{"formula": "(110) surface of body-centered cubic tungsten with 7.9 nitrogen atoms per square nanometer randomly deposited and then annealed", "case": "2 structures sampled and averaged, surface repeat unit of 114 Å²", "xc": "PBEsol + Boltzmann transport", "remark": "the same calculation in r2SCAN missed its lab check", "diffuseness 1 - p of electron scattering (share of drift momentum lost, 0 if specular)": 0.626, "added resistivity times thickness per surface of a thick film (averaged over current directions) [μΩ cm nm]": 8.40, "added resistivity times thickness per surface of a thick film (current along [001]) [μΩ cm nm]": 10.48, "added resistivity times thickness per surface of a thick film (current along [1-10]) [μΩ cm nm]": 6.32}
{"formula": "CsCl-type IrAl(110) with one adsorbed Ta atom per cell", "case": "101 Å² surface cell", "xc": "r2SCAN + Boltzmann transport", "remark": "this method missed its lab check on pure metals; a wider cell would probably scatter more", "diffuseness 1 - p of electron scattering (share of drift momentum lost, 0 if specular)": 0.369, "added resistivity times thickness per surface of a thick film (averaged over current directions) [μΩ cm nm]": 16.05, "added resistivity times thickness per surface of a thick film (current along [001]) [μΩ cm nm]": 10.28, "added resistivity times thickness per surface of a thick film (current along [1-10]) [μΩ cm nm]": 21.63, "diffuse-scattering cross-section per defect [Å²]": 12.3, "rise in resistivity times thickness over the clean surface's, scaled to one defect per nm² [μΩ cm nm]": 5.34}
{"formula": "fcc Cu(100) under a thin melt-quenched Ru layer", "case": "layer of 30 atoms per nm², mean of 2 samples, 102 Å² surface cell", "xc": "r2SCAN + Boltzmann transport", "remark": "this method missed its lab check; a learned potential made the layer; so thin a layer can crystallize, which makes the result depend on the cell", "diffuseness 1 - p of electron scattering (share of drift momentum lost, 0 if specular)": 0.923, "added resistivity times thickness per surface of a thick film [μΩ cm nm]": 10.54}
{"formula": "Si-terminated C54 TiSi2(010) with one adsorbed N atom per cell", "case": "cut with its top layer 0.72 Å above the next (Ti) layer, 163 Å² surface cell, with a the shortest axis and c the longest", "xc": "r2SCAN + Boltzmann transport", "remark": "this method missed its lab check on pure metals; the bare face reconstructs in this cell", "diffuseness 1 - p of electron scattering (share of drift momentum lost, 0 if specular)": 0.659, "added resistivity times thickness per surface of a thick film (averaged over current directions) [μΩ cm nm]": 12.75, "added resistivity times thickness per surface of a thick film (current along [100]) [μΩ cm nm]": 11.03, "added resistivity times thickness per surface of a thick film (current along [001]) [μΩ cm nm]": 14.51, "diffuse-scattering cross-section per defect [Å²]": 36.9, "rise in resistivity times thickness over the clean surface's, scaled to one defect per nm² [μΩ cm nm]": 7.15}
{"formula": "fcc Cu(111) roughened by a two-layer-high mound of about one monolayer of its own atoms", "case": "surface area per cell: 89 Å²", "xc": "r2SCAN + Boltzmann transport", "remark": "this method missed its lab check", "diffuseness 1 - p of electron scattering (share of drift momentum lost, 0 if specular)": 0.820, "added resistivity times thickness per surface of a thick film [μΩ cm nm]": 9.56}
{"formula": "hcp Ru(11-20) with 7.5 × 10¹⁴ N atoms/cm², randomly deposited and annealed", "case": "2 structures sampled and averaged, surface repeat unit of 80 Å²", "xc": "PBEsol + Boltzmann transport", "remark": "the same calculation in r2SCAN missed its lab check", "diffuseness 1 - p of electron scattering (share of drift momentum lost, 0 if specular)": 0.804, "added resistivity times thickness per surface of a thick film (averaged over current directions) [μΩ cm nm]": 6.22, "added resistivity times thickness per surface of a thick film (current along [0001]) [μΩ cm nm]": 3.52, "added resistivity times thickness per surface of a thick film (current along [1-100]) [μΩ cm nm]": 8.92}
{"formula": "flat, adsorbate-free fcc Ir(110) surface", "case": "surface area per cell: 125 Å²", "xc": "r2SCAN + Boltzmann transport", "remark": "this method missed its lab check", "diffuseness 1 - p of electron scattering (share of drift momentum lost, 0 if specular)": 0.477, "added resistivity times thickness per surface of a thick film (averaged over current directions) [μΩ cm nm]": 3.33, "added resistivity times thickness per surface of a thick film (current along [1-10]) [μΩ cm nm]": 2.33, "added resistivity times thickness per surface of a thick film (current along [001]) [μΩ cm nm]": 4.33, "diffuseness 1 - p of electron scattering (share of drift momentum lost, 0 if specular) (before relaxation)": 0.457, "added resistivity times thickness per surface of a thick film (if it were fully diffuse) [μΩ cm nm]": 6.99}
{"formula": "fcc Rh(100) surface with one Si adatom per surface cell", "case": "surface area per cell: 116 Å²", "xc": "LAK + Boltzmann transport", "remark": "the same calculation in r2SCAN missed its lab check", "diffuseness 1 - p of electron scattering (share of drift momentum lost, 0 if specular)": 0.544, "added resistivity times thickness per surface of a thick film [μΩ cm nm]": 3.59, "diffuse-scattering cross-section per defect [Å²]": 12.1, "rise in resistivity times thickness over the clean surface's, scaled to one defect per nm² [μΩ cm nm]": 0.80}
{"formula": "P21/m AuAl(010) with one adsorbed O atom per cell", "case": "160 Å² surface cell, cell with β = 92°", "xc": "PBEsol + Boltzmann transport", "remark": "the same calculation in r2SCAN missed its lab check on pure metals; includes a change of the whole surface's reconstruction; a wider cell would probably scatter more", "diffuseness 1 - p of electron scattering (share of drift momentum lost, 0 if specular)": 0.419, "added resistivity times thickness per surface of a thick film (averaged over current directions) [μΩ cm nm]": 8.41, "added resistivity times thickness per surface of a thick film (current along [100]) [μΩ cm nm]": 10.61, "added resistivity times thickness per surface of a thick film (current perpendicular to [100]) [μΩ cm nm]": 6.20, "diffuse-scattering cross-section per defect [Å²]": 31.5, "rise in resistivity times thickness over the clean surface's, scaled to one defect per nm² [μΩ cm nm]": 6.32}
{"formula": "Si-terminated fluorite CoSi2(111) with one surface Co vacancy per cell", "case": "cut with its top layer 0.77 Å above the next (Co) layer, 147 Å² surface cell", "xc": "PBEsol + Boltzmann transport", "remark": "the same calculation in r2SCAN missed its lab check on pure metals", "diffuseness 1 - p of electron scattering (share of drift momentum lost, 0 if specular)": 0.644, "added resistivity times thickness per surface of a thick film [μΩ cm nm]": 11.96, "diffuse-scattering cross-section per defect [Å²]": 45.4, "rise in resistivity times thickness over the clean surface's, scaled to one defect per nm² [μΩ cm nm]": 8.44}
{"formula": "CsCl-type NiAl(110) with an ordered adlayer of one H atom per primitive surface cell", "case": "(1×1) surface cell", "xc": "LAK + Boltzmann transport", "remark": "the same calculation in r2SCAN missed its lab check on pure metals; the layer's order was imposed; the layer has no moiré or disorder to scatter from", "diffuseness 1 - p of electron scattering (share of drift momentum lost, 0 if specular)": 0.835, "added resistivity times thickness per surface of a thick film (averaged over current directions) [μΩ cm nm]": 11.61, "added resistivity times thickness per surface of a thick film (current along [001]) [μΩ cm nm]": 7.89, "added resistivity times thickness per surface of a thick film (current along [1-10]) [μΩ cm nm]": 15.35}
{"formula": "fcc Al(111) surface with one O adatom per surface cell", "case": "surface area per cell: 111 Å²", "xc": "LAK + Boltzmann transport", "remark": "the same calculation in r2SCAN missed its lab check", "diffuseness 1 - p of electron scattering (share of drift momentum lost, 0 if specular)": 0.640, "added resistivity times thickness per surface of a thick film [μΩ cm nm]": 6.18, "diffuse-scattering cross-section per defect [Å²]": 17.9, "rise in resistivity times thickness over the clean surface's, scaled to one defect per nm² [μΩ cm nm]": 1.73}
{"formula": "Os2Al3-type Os2Al3(110) with a flat, clean surface", "case": "(1×1) surface cell", "xc": "PBEsol + spin-orbit coupling + Boltzmann transport", "remark": "the same calculation in r2SCAN missed its lab check on pure metals", "diffuseness 1 - p of electron scattering (share of drift momentum lost, 0 if specular)": 0.325, "added resistivity times thickness per surface of a thick film (averaged over current directions) [μΩ cm nm]": 19.32, "added resistivity times thickness per surface of a thick film (current along [1-10]) [μΩ cm nm]": 5.77, "added resistivity times thickness per surface of a thick film (current along [001]) [μΩ cm nm]": 32.86, "diffuseness 1 - p of electron scattering (share of drift momentum lost, 0 if specular) (before relaxation)": 0.260, "added resistivity times thickness per surface of a thick film (if it were fully diffuse) [μΩ cm nm]": 59.43}
{"formula": "C adatom on bcc Mo(211), one per surface cell", "case": "surface area per cell: 146 Å²", "xc": "PBEsol + Boltzmann transport", "remark": "the same calculation in r2SCAN missed its lab check", "diffuseness 1 - p of electron scattering (share of drift momentum lost, 0 if specular)": 0.618, "added resistivity times thickness per surface of a thick film (averaged over current directions) [μΩ cm nm]": 6.89, "added resistivity times thickness per surface of a thick film (current along [1-1-1]) [μΩ cm nm]": 5.95, "added resistivity times thickness per surface of a thick film (current along [01-1]) [μΩ cm nm]": 7.82, "diffuse-scattering cross-section per defect [Å²]": 27.9, "rise in resistivity times thickness over the clean surface's, scaled to one defect per nm² [μΩ cm nm]": 3.11}
{"formula": "Pmmn Cu3Al(100) with 7.6 O atoms per nm², deposited at random and annealed", "case": "mean of 2 samples, 92 Å² surface cell, with the a axis shorter than b", "xc": "PBEsol + Boltzmann transport", "remark": "the same calculation in r2SCAN missed its lab check on pure metals", "diffuseness 1 - p of electron scattering (share of drift momentum lost, 0 if specular)": 0.688, "added resistivity times thickness per surface of a thick film (averaged over current directions) [μΩ cm nm]": 11.10, "added resistivity times thickness per surface of a thick film (current along [001]) [μΩ cm nm]": 10.91, "added resistivity times thickness per surface of a thick film (current along [010]) [μΩ cm nm]": 11.27}